Computed values

| Formula | System | Method | Remark | Area share of the (-111) faces [%] | Area share of the (111) faces [%] | Area share of the (001) faces [%] | Area share of the (100) faces [%] | Area share of the (010) faces [%] | Area share of the (-101) faces [%] |
|---|---|---|---|---|---|---|---|---|---|
| the Wulff shape of monoclinic (P21/c) Hf0.5Zr0.5O2 | with water at a chemical potential of -1.0 eV from a free molecule's energy at 0 K, built from the faces (-101), (-111), (001), (010), (011), (100), (101), (110), (111) | r2SCAN+rVV10 | not checked against measurements | 19 | 14 | 9 | 8 | 8 | 6 |